[transition-state theory on optB88-vdW//r2SCAN+rVV10] bare Co(0001) slab, reaction Ru(tmm)(CO)3 → C7H5O3Ru* + H* (by C-H scission; Ru(tmm)(CO)3 = tricarbonyl(trimethylenemethane)ruthenium) at a full inhibitor layer of butanethiol (bound by BuSH → C4H9S* + ½ H2; 6.1 per nm²), 1.47 nm² cell, gas at 10 Pa (remark: not checked against measurements; from a constrained structure, not a true saddle; the final products' energy is unknown; the inhibitors move aside, over an unknown barrier; the top may be a constrained point on the way into the layer; with estimated vibrations): log10 of the net rate per site in s⁻¹, ignoring competing reactions (150 °C) = -77.8, log10 of the net rate per site in s⁻¹, ignoring competing reactions (250 °C) = -63.2, log10 of the net rate per site in s⁻¹, ignoring competing reactions (350 °C) = -53.2
[CCSD(T)//ωB97X-D3(BJ)] gas-phase ion-pair formation e⁻ + ZrMe3 → ZrMe2⁺ + CH3⁻ + e⁻ (remark: not checked against measurements): thermochemical threshold energy at 0 K = 9.34 eV
[r2SCAN+rVV10] wurtzite GaN with La on 8.33% of the cation sites, (0001) film at +1% biaxial strain, one quasi-random Ga44La4N48 cell (remark: this method missed its lab check): optical permittivity perpendicular to c = 5.90, optical permittivity along c = 5.95
[PBEsol on HSE06 geometries] wurtzite aluminium nitride (space group P6_3mc, No. 186), Ge_N defect, charge 0, spin 1/2, about C1 symmetry, nucleus: Al with 3 N at 1.87 to 1.89 Å and 1 Ge at 2.24 Å, 2.24 Å from the atom with the most spin (remark: the isotropic part lacks core polarization): isotropic ²⁷Al hyperfine coupling a = -6.42 MHz, axial ²⁷Al hyperfine coupling b (A∥ = a + 2b) = 1.84 MHz